With PET-OMAD-S (machine-learned potential), we obtain for Ge$_{3}$Sn$_{6}$C (R3m, no. 160) a B$_{0}$ of 53 GPa.
Calculations on Ni3Mn3Ga2 (Pmmm) with PBEsol (remark: not the ground state) yield a B$_{0}$ of 158 GPa.
Calculations on WHf$_{3}$ (Immm, no. 71) (fixed Ta$_{3}$W cell) with r2SCAN yield a B$_{0}$ of 209 GPa.
Calculations on Mo2CaBaO8 (I-4) with SevenNet-l3i5 (machine-learned potential) yield a B$_{0}$ of 61 GPa.
Calculations on EuC$_{2}$ (C2/c, no. 15) with r2SCAN yield a B$_{0}$ of 52 GPa.
Calculations on LaYNa$_{2}$Te$_{4}$ (P2/m, no. 10) with MACE-MPA-0 (machine-learned potential) yield a B$_{0}$ of 25 GPa.
With PBEsol, we obtain for TaMo2C2 (R-3m) a B$_{0}$ of 305 GPa.
With SevenNet-l3i5 (machine-learned potential), we obtain for Ag3VS3Te (R3m) a B$_{0}$ of 23 GPa.